Computed values

Formula & Space group & Case & Functional & Remark & Result \\
\hline
strontium digallide (SrGa$_2$) & No. 191 & -1.5% uniaxial strain along [1-100] & r2SCAN meta-GGA & without LO-TO splitting & highest-frequency Γ mode without LO–TO splitting 233 cm⁻¹ \\
niobium ditelluride (NbTe$_2$) & - & 2D sheet & AM05 & - & work function φ 5.0 eV \\
Ga$_2$AlB$_2$N$_5$ & No. 44 & -3.6% biaxial strain in the (001) plane & rVV10 & - & lowest zone-center optical phonon frequency (negative if imaginary) 138.8 cm⁻¹ \\
Ga2SeTe2 & - & sheet & GGA-PBE & doubtful & work function φ 5.0 eV \\
HfTiSi$_2$ & No. 26 & +4.5% biaxial strain in the (001) plane & DFT-LDA & - & first-shell Hf bond distance (max.) 2.927 Å; (001) out-of-plane strain -3.634 % \\
MoNbN$_2$ & No. 187 & - & MACE-MPA-0 (machine-learned potential) & without LO-TO splitting & highest-frequency Γ mode without LO–TO splitting 435 cm⁻¹ \\
SiGe & Pmma & -1% biaxial strain in the (010) plane & PET-OMAD-S (machine-learned potential) & - & strain energy per atom 2.151 meV/atom; direction-averaged in-plane stress σ$_{ip}$ (positive for tension) -1.617 GPa \\
TaNb$_3$C$_4$ & No. 47 & - & GGA-PBEsol & - & calculated band gap 0.0 eV \\
SnPt2Se6 & P-3m1 & - & optB88-vdW & doubtful: it includes the strain energy of another functional's geometry & formation energy from the elements -0.3 eV atom⁻¹ \\
KTiZr$_2$O$_6$ & No. 123 & - & MACE-MPA-0 (machine-learned potential) & - & volume 14 Å³ per atom \\
bismuth antimonide (BiSb) & No. 225 & - & RPBE & doubtful & density of states within about 0.2 eV of the Fermi energy 0.229 states/eV per atom \\
defect chalcopyrite CdIn2Te4 & I-4 & +1.6% uniaxial strain along [001] & GGA-PBE & - & harmonic mean of the directional hole effective masses 0.182 m0 \\